Within PBE0@PBE, the (001) surface plane of GeO4Si (P-42_1m) (11.1 Å slab) is found to have a calculated min. direct gap of 3.767 eV. Cd6MgHg5S6Te6 (P31m) was studied in HSE06 hybrid DFT (remark: doubtful: it includes the strain energy of another functional's geometry), where its energy relative to the composition-weighted average of CdHgSTe and CdMgSTe in their P3m1 forms equals 16.22 meV atom⁻¹. Neutral antisite indium on the tellurium sublattice in indium monotelluride (Fm-3m) (32-atom cell, Te-rich growth conditions) was studied in DFT (PBEsol), where its formation energy equals 1.3 eV. The (010) surface plane of Ag2InSn (P2_1/m) (9.8 Å slab) was studied in r2SCAN meta-GGA, where its workfunction equals 4.2 eV. rock-salt BaO (Fm-3m) was studied in DFT (PBE), where its formation energy from the elements equals -2.5 eV atom⁻¹. In the lab, BaO (Fm-3m) shows a formation enthalpy of -554 kJ/mol (298 K). Within DFT (PBEsol), the (110) surface of zinc-blende GaN (F-43m) (6.4 Å film) is found to have an E_vac − E_CBM of 4.2 eV. When GaN (P63mc) is measured, the electron affinity is 4.1 eV. The (11-20) surface plane of CaCd2P2 (P-3m1) (6.5 Å slab) was studied in r2SCAN meta-GGA, where its nearest-neighbor distance averaged over all atoms equals 2.659 angstrom, its height difference between the highest and lowest nuclei in the film equals 4.583 angstrom and its shortest nearest-neighbor distance equals 2.592 angstrom. Within DFT (PBEsol), palladium at the iridium position (site 1 of 2) in HfIr2Si4Ti (Pm) (substituted fraction x = 1/8) is found to have an a of 4.705 angstrom, a cell parameter along the b axis of 3.850 angstrom, a unit cell dimension c of 6.434 angstrom, an average bond length at the dopant site (7 nearest neighbors) of 2.671 angstrom and a volume change per atom of 0.443 %. A neutral Cu vacancy in ScCu2GaO4 (P-3m1) (32-atom cell) was studied in DFT (PBE), where its total magnetization of the cell equals 1 μ_B and its largest local magnetic moment (spin contribution) equals 0.125 μ_B. The (0001) surface of hcp Pd (P63/mmc) (4.6 Å film) was studied in r2SCAN meta-GGA, where its workfunction equals 5.2 eV. As measured, Pd (Fm-3m) has a work function of 4.98 eV (average value). Within TPSS, ScInGeSiO7 (P1) (remark: doubtful: it includes the strain energy of another functional's geometry) is found to have a formation energy from the elements of -2.5 eV atom⁻¹. Within DFT (PBE), the (100) surface of Sr2ZrTiO6 (I4/m) (5.6 Å film) is found to have an E_vac − E_CBM of 1.4 eV.